{"formula": "LuPt2Si2", "sg": "I4/mmm, tetragonal", "xc": "r2SCAN", "wavenumber of the lowest-lying optical phonon at the Brillouin zone centre (negative if imaginary) [1/cm]": 45.30}
{"formula": "MnAlSn", "sg": "Pnma, orthorhombic", "xc": "r2SCAN", "wavenumber of the lowest-lying optical phonon at the Brillouin zone centre (negative if imaginary) [1/cm]": 101.1}
{"formula": "NbGaF6", "sg": "P312, trigonal", "case": "+1.6% biaxial strain in the (0001) plane", "xc": "r2SCAN", "remark": "doubtful: it relaxed to a cell whose proportions differ from the given one's by over 8%", "wavenumber of the lowest-lying optical phonon at the Brillouin zone centre (negative if imaginary) [1/cm]": -51.90, "average electronic part of the relative permittivity": 2.502, "static refractive index n(0) averaged over directions": 1.582, "ne − no": 0.063}
{"formula": "CaPdSn", "sg": "P4/nmm", "xc": "PBEsol", "wavenumber of the lowest-lying optical phonon at the Brillouin zone centre (negative if imaginary) [1/cm]": 44.54}
{"formula": "Al2B2P3As", "sg": "P3m1, trigonal", "case": "+1.5% shear strain between [0001] and [11-20]", "xc": "r2SCAN", "wavenumber of the lowest-lying optical phonon at the Brillouin zone centre (negative if imaginary) [1/cm]": 69.68}
{"formula": "YRhPt", "sg": "Imma, orthorhombic", "xc": "PBEsol", "wavenumber of the lowest-lying optical phonon at the Brillouin zone centre (negative if imaginary) [1/cm]": 46.18, "e-ph coupling constant": 0.520, "conduction-electron mean free path at room temperature [nm]": 3.629}
{"formula": "BeZn3S4", "sg": "I-42m, tetragonal", "xc": "PET-OMat-S (machine-learned potential)", "wavenumber of the lowest-lying optical phonon at the Brillouin zone centre (negative if imaginary) [1/cm]": 102.0}
{"formula": "InGa4AlSb6", "sg": "P3m1", "case": "-4.5% uniaxial strain along [11-20], other dimensions held", "xc": "PBEsol", "wavenumber of the lowest-lying optical phonon at the Brillouin zone centre (negative if imaginary) [1/cm]": 24.30}
{"formula": "ordered Ta0.5Nb0.5Bi", "sg": "Pmm2, orthorhombic", "case": "+1% biaxial strain in the (010) plane", "xc": "PBEsol", "wavenumber of the lowest-lying optical phonon at the Brillouin zone centre (negative if imaginary) [1/cm]": 38.56}
{"formula": "NaBa4CuC2O10", "sg": "I-42m, tetragonal", "case": "at 6 GPa", "xc": "PBEsol", "wavenumber of the lowest-lying optical phonon at the Brillouin zone centre (negative if imaginary) [1/cm]": 27.29, "average electronic part of the relative permittivity": 3.924, "static refractive index n(0) averaged over directions": 1.981, "ne − no": -0.065}
{"formula": "Zr2CoIr3In2", "sg": "C222, orthorhombic", "case": "+3% biaxial strain in the (010) plane, other dimensions held", "xc": "r2SCAN", "wavenumber of the lowest-lying optical phonon at the Brillouin zone centre (negative if imaginary) [1/cm]": 43.29}
{"formula": "Ga2PBi", "sg": "P3m1, trigonal", "xc": "r2SCAN", "remark": "metallic, and in good metals electrons carry most of the heat; the lattice part leaves out scattering by electrons, so may be too high", "wavenumber of the lowest-lying optical phonon at the Brillouin zone centre (negative if imaginary) [1/cm]": 41.16, "lattice thermal conductivity at room temperature, averaged over x, y and z [W m⁻¹ K⁻¹]": 10.09, "κph(300 K) perpendicular to the c axis [W m⁻¹ K⁻¹]": 11.19, "directionally averaged lattice thermal conductivity at room temperature without isotope scattering [W m⁻¹ K⁻¹]": 10.18}
{"formula": "Zr2PtAu", "sg": "P4/mmm, tetragonal", "xc": "PET-MAD-S 1.6 (machine-learned potential)", "remark": "doubtful: it relaxed to a cell whose proportions differ from the given one's by over 8%", "wavenumber of the lowest-lying optical phonon at the Brillouin zone centre (negative if imaginary) [1/cm]": 18.55}
{"formula": "Cr3Si-type Mo3Sn", "case": "+0.8% biaxial strain in the (110) plane", "xc": "PBEsol", "wavenumber of the lowest-lying optical phonon at the Brillouin zone centre (negative if imaginary) [1/cm]": 101.5}
{"formula": "ZrGe5O3", "sg": "P31m, trigonal", "xc": "SevenNet-0 (machine-learned potential)", "remark": "doubtful: it relaxed to a cell whose proportions differ from the given one's by over 8%", "wavenumber of the lowest-lying optical phonon at the Brillouin zone centre (negative if imaginary) [1/cm]": -72.94}
{"formula": "Si3C", "sg": "R-3m, rhombohedral", "xc": "PBEsol", "wavenumber of the lowest-lying optical phonon at the Brillouin zone centre (negative if imaginary) [1/cm]": 63.16}
{"formula": "MoS3 (molybdenum trisulphide)", "sg": "Imma, orthorhombic", "xc": "CHGNet 0.3.0 (machine-learned potential)", "wavenumber of the lowest-lying optical phonon at the Brillouin zone centre (negative if imaginary) [1/cm]": -187.1}
{"formula": "SnSi4C", "sg": "Imm2, orthorhombic", "xc": "LDA", "wavenumber of the lowest-lying optical phonon at the Brillouin zone centre (negative if imaginary) [1/cm]": 90.91}
{"formula": "TiSiTaC3", "sg": "Imm2, orthorhombic", "xc": "SevenNet-l3i5 (machine-learned potential)", "wavenumber of the lowest-lying optical phonon at the Brillouin zone centre (negative if imaginary) [1/cm]": -46.54}
{"formula": "C15 NbCr2", "sg": "Fd-3m, cubic", "case": "+1.5% biaxial strain in the (001) plane", "xc": "r2SCAN", "wavenumber of the lowest-lying optical phonon at the Brillouin zone centre (negative if imaginary) [1/cm]": 190.1}
{"formula": "SbB3O6", "sg": "C2, monoclinic", "xc": "PET-OMAD-S (machine-learned potential)", "wavenumber of the lowest-lying optical phonon at the Brillouin zone centre (negative if imaginary) [1/cm]": 147.6}
{"formula": "Al3BN2P2", "sg": "P-4m2, tetragonal", "case": "+2.4% biaxial strain in the (001) plane", "xc": "PET-OMat-S+D3(BJ) (machine-learned potential)", "wavenumber of the lowest-lying optical phonon at the Brillouin zone centre (negative if imaginary) [1/cm]": 176.1}
{"formula": "Na2PbGeSe4", "sg": "Cm, monoclinic", "case": "+0.75% biaxial strain in the (010) plane", "xc": "SevenNet-l3i5 (machine-learned potential)", "wavenumber of the lowest-lying optical phonon at the Brillouin zone centre (negative if imaginary) [1/cm]": 39.37}
{"formula": "VNb2Mn3", "sg": "P4/mmm", "xc": "r2SCAN", "wavenumber of the lowest-lying optical phonon at the Brillouin zone centre (negative if imaginary) [1/cm]": 107.5}